Simulation summary

crystal  space group  functional  remark  result
RbZn4P3  No. 166  DFT-HSE06  -  calculated least direct gap 1.26 eV; density 4.35 g/cm³; energy above competing phases 8 meV/atom
(1-10)-oriented PdS2Cl6 surface  No. 2  r²SCAN+rVV10  -  surface energy 0.16 J/m²
Ti2TlC MAX phase  -  r²SCAN, harmonic  -  top of the phonon spectrum by r2SCAN 639 cm⁻¹; lowest phonon among the waves that double the cell (negative if imaginary) by r2SCAN 32 cm⁻¹; ratio of the lowest phonon gap's upper edge to its lower (1 if there is no gap) by r2SCAN 1.04; harmonic heat capacity per volume at 298 K by r2SCAN 2.21 MJ/(m³·K)
(100)-oriented SrAuGa surface  No. 198  DFT-r2SCAN  -  surface energy 0.83 J/m²
LaVN3  No. 14  DFT-r2SCAN  -  formation energy -1.20 eV per atom
LaPaS4  No. 166  derived from AMSET without the carriers' screening of phonons (r²SCAN's bands fitted to HSE06's, with spin-orbit coupling), and from the phonons' Boltzmann equation (r²SCAN)  -  peak figure of merit with holes at 900 K for the lattice scaled from 300 K 0.61
Rh2TeO6  No. 58  r²SCANh  -  magnetic moment 0.00 μB per atom
ordered Mg0.5Cd0.5GeP2  No. 82  r²SCAN+rVV10  -  volume 22.0 Å³ per atom
(10-2)-oriented La2S3 surface  No. 11  DFT-r2SCAN  perhaps lowered by a distortion  surface energy 0.64 J/m²
Sc2Ni2In  No. 127  r²SCAN+rVV10, from the optical spectrum  -  plasma energy of the free electrons 3.56 eV
(10-10)-oriented D019 WIr3 surface  -  DFT-r2SCAN  -  surface energy 3.07 J/m²
BiAlTeCl4  I-4  DFT-r2SCAN  -  calculated band gap 2.44 eV